DFT results

| Compound | Symmetry | Case | Method | Remark | Result |
|---|---|---|---|---|---|
| AgHg2BS4 | I-42m | - | DFT-r2SCAN | - | formation energy -0.27 eV per atom |
| Na3VSe4 | P21/c | - | r2SCAN+rVV10 | - | shear modulus 9 GPa; Young's modulus 25 GPa |
| Ba2CaCu2Si2 | R-3m | - | r2SCAN+rVV10 | the magnetic order is undecided | largest atomic moment 0.05 μB; magnetisation 0.05 T; size of the spin polarisation at Fermi level 26 % |
| Ta3B2 | P4/mbm | (310) surface | DFT-r2SCAN | - | surface energy 3.68 J/m² |
| Hf3Pb2C2 | C2/m | - | DFT-r2SCAN | - | density 12.32 g/cm³; energy above competing phases 62 meV/atom; cohesive energy 6.40 eV/atom; states at Fermi level 0.32 per eV per atom |
| MgSnF6 | R-3 | - | r2SCAN+rVV10 | - | net magnetic moment 0.00 μB per atom |
| Ba2MgH6 | P-3m1 | - | r2SCAN+rVV10 | - | formation energy -0.60 eV per atom |
| YIrO4 | P21/c | - | DFT-HSE06 | - | computed least direct gap 1.27 eV |